formula  symmetry  functional  remark  magnetic moment per atom [μ_B/atom]
Fe2P-type dimanganese phosphide  P-62m, no. 189  r²SCAN  the magnetic order is undecided  1.37